First-principles data

Task: estimate the transition-state theory on RPBE with r²SCAN+rVV10's prefactor result for a single Mo adatom on two layers of pseudomorphic Pd on Ru(0001) (remark: not checked against measurements; functionals disagree on its spin; the added element's arrangement is assumed; only a scale, as the barrier is under 3 kT).
Answer: k_hop per path along the easiest direction (T = 25 °C) 1.8e+11 s⁻¹, k_hop per path along the easiest direction (T = 100 °C) 3e+11 s⁻¹, k_hop per path along the easiest direction (T = 250 °C) 5.3e+11 s⁻¹ and k_hop per path along the easiest direction (T = 400 °C) 7.3e+11 s⁻¹

Task: estimate the transition-state theory on r²SCAN+rVV10 result for a single tungsten adatom on the (111) surface of copper with quarter-monolayer sulfur coverage (remark: not checked against measurements; the added element's arrangement is assumed; the prefactor is assumed, and may be tenfold off).
Answer: k_hop per path along the easiest direction (T = 25 °C) 2.4e-18 s⁻¹, k_hop per path along the easiest direction (T = 100 °C) 3.9e-12 s⁻¹, k_hop per path along the easiest direction (T = 250 °C) 5.1e-05 s⁻¹ and k_hop per path along the easiest direction (T = 400 °C) 0.48 s⁻¹

Q: What does transition-state theory on r²SCAN+rVV10 with PBEsol's prefactor give for an isolated Rh adatom on Rh(111) with 0.25 ML of Zr substituted into the surface layer (remark: not checked against measurements; the program warned about an electronic state; the slab's magnetism may be an artefact; the added element's arrangement is assumed)?
A: The k_hop per path along the easiest direction (T = 25 °C) is 330000 s⁻¹, the k_hop per path along the easiest direction (T = 100 °C) is 7.6e+06 s⁻¹, the k_hop per path along the easiest direction (T = 250 °C) is 2.7e+08 s⁻¹ and the k_hop per path along the easiest direction (T = 400 °C) is 2e+09 s⁻¹.

Task: estimate the transition-state theory on r²SCAN+rVV10 result for an Ir monomer on W(110) (remark: this method missed its lab check on barriers).
Answer: k_hop per path along the easiest direction (T = 25 °C) 0.00023 s⁻¹, k_hop per path along the easiest direction (T = 100 °C) 0.33 s⁻¹, k_hop per path along the easiest direction (T = 250 °C) 1200 s⁻¹ and k_hop per path along the easiest direction (T = 400 °C) 120000 s⁻¹

Task: estimate the transition-state theory on RPBE result for a single cobalt adatom on Co(0001) under a 1.5% biaxial tensile strain (remark: not checked against measurements; only a scale, as the barrier is under 3 kT).
Answer: k_hop per path along the easiest direction (T = 250 °C) 1.3e+11 s⁻¹ and k_hop per path along the easiest direction (T = 400 °C) 2.6e+11 s⁻¹

Task: estimate the transition-state theory on r²SCAN+rVV10 result for a single Cu adatom on 4H-SiC(0001), with one H on each top Si atom (remark: this method missed its lab check on barriers; only a scale, as the barrier is under 3 kT).
Answer: k_hop per path along the easiest direction (T = 25 °C) 1.8e+11 s⁻¹, k_hop per path along the easiest direction (T = 100 °C) 2.7e+11 s⁻¹, k_hop per path along the easiest direction (T = 250 °C) 4.3e+11 s⁻¹ and k_hop per path along the easiest direction (T = 400 °C) 5.5e+11 s⁻¹

Task: estimate the transition-state theory on r²SCAN+rVV10 result for an isolated Mo adatom on Mo(110) with 0.25 ML of Ag substituted into the surface layer (remark: not checked against measurements; the added element's arrangement is assumed).
Answer: k_hop per path along the easiest direction (T = 25 °C) 2.8e-14 s⁻¹, k_hop per path along the easiest direction (T = 100 °C) 5.8e-09 s⁻¹, k_hop per path along the easiest direction (T = 250 °C) 0.0065 s⁻¹ and k_hop per path along the easiest direction (T = 400 °C) 15 s⁻¹

Task: estimate the transition-state theory on RPBE with r²SCAN+rVV10's prefactor result for a single Cu adatom on Ta(110) with Pd in a quarter of its top layer (remark: not checked against measurements; the added element's arrangement is assumed).
Answer: k_hop per path along the easiest direction (T = 25 °C) 140000 s⁻¹, k_hop per path along the easiest direction (T = 100 °C) 4e+06 s⁻¹, k_hop per path along the easiest direction (T = 250 °C) 1.7e+08 s⁻¹ and k_hop per path along the easiest direction (T = 400 °C) 1.4e+09 s⁻¹

Task: estimate the transition-state theory on RPBE with PBEsol's prefactor result for a Mo monomer on Ir(110) (remark: the same calculation in r2SCAN+rVV10 missed its lab check on barriers).
Answer: k_hop per path along the easiest direction (T = 25 °C) 0.086 s⁻¹, k_hop per path along the easiest direction (T = 100 °C) 40 s⁻¹, k_hop per path along the easiest direction (T = 250 °C) 44000 s⁻¹ and k_hop per path along the easiest direction (T = 400 °C) 2.2e+06 s⁻¹

Q: What does transition-state theory on PBEsol with r²SCAN+rVV10's prefactor give for an individual Cu adatom on monolayer graphene (remark: the same calculation in r2SCAN+rVV10 missed its lab check on barriers; only a scale, as the barrier is under 3 kT)?
A: The k_hop per path along the easiest direction (T = 25 °C) is 5.6e+11 s⁻¹, the k_hop per path along the easiest direction (T = 100 °C) is 6.2e+11 s⁻¹, the k_hop per path along the easiest direction (T = 250 °C) is 6.9e+11 s⁻¹ and the k_hop per path along the easiest direction (T = 400 °C) is 7.4e+11 s⁻¹.

Q: What does transition-state theory on RPBE with r²SCAN+rVV10's prefactor give for a single Cu adatom on bare W-terminated WC(0001) (remark: the same calculation in r2SCAN+rVV10 missed its lab check on barriers; only a scale, as the barrier is under 3 kT)?
A: The k_hop per path along the easiest direction (T = 400 °C) is 1.2e+11 s⁻¹.

Task: estimate the transition-state theory on r²SCAN+rVV10 result for a Ru monomer on Mg(0001) (remark: this method missed its lab check on barriers; the adatom is metastable, as it's lower once it enters or rearranges the surface; functionals disagree on its spin).
Answer: k_hop per path along the easiest direction (T = 25 °C) 1.4e+10 s⁻¹ and k_hop per path along the easiest direction (T = 100 °C) 3.9e+10 s⁻¹

Task: estimate the transition-state theory on PBEsol with r²SCAN+rVV10's prefactor result for a single O adatom on clean α-Al2O3(0001) (remark: the same calculation in r2SCAN+rVV10 missed its lab check on barriers).
Answer: k_hop per path along the easiest direction (T = 25 °C) 1.1e-10 s⁻¹, k_hop per path along the easiest direction (T = 100 °C) 4.8e-06 s⁻¹, k_hop per path along the easiest direction (T = 250 °C) 0.91 s⁻¹ and k_hop per path along the easiest direction (T = 400 °C) 770 s⁻¹

Q: What does transition-state theory on HSE06//r²SCAN+rVV10 with r²SCAN+rVV10's prefactor give for a single Zn adatom on clean GaN(10-10) (remark: the same calculation in r2SCAN+rVV10 missed its lab check on barriers)?
A: The k_hop per path along the easiest direction (T = 25 °C) is 460 s⁻¹, the k_hop per path along the easiest direction (T = 100 °C) is 58000 s⁻¹, the k_hop per path along the easiest direction (T = 250 °C) is 1.4e+07 s⁻¹ and the k_hop per path along the easiest direction (T = 400 °C) is 3.1e+08 s⁻¹.

Task: estimate the transition-state theory on rev-vdW-DF2 result for a single F adatom on 1L-MoS2 (remark: the same calculation in r2SCAN+rVV10 missed its lab check on barriers; the prefactor is assumed, and may be tenfold off).
Answer: k_hop per path along the easiest direction (T = 25 °C) 54000 s⁻¹, k_hop per path along the easiest direction (T = 100 °C) 2.8e+06 s⁻¹, k_hop per path along the easiest direction (T = 250 °C) 2.8e+08 s⁻¹ and k_hop per path along the easiest direction (T = 400 °C) 3.8e+09 s⁻¹

Q: What does transition-state theory on PBEsol with r²SCAN+rVV10's prefactor give for a single H adatom on 1L-WSe2 (remark: the same calculation in r2SCAN+rVV10 missed its lab check on barriers)?
A: The k_hop per path along the easiest direction (T = 25 °C) is 6.7e-08 s⁻¹, the k_hop per path along the easiest direction (T = 100 °C) is 0.00085 s⁻¹, the k_hop per path along the easiest direction (T = 250 °C) is 43 s⁻¹ and the k_hop per path along the easiest direction (T = 400 °C) is 18000 s⁻¹.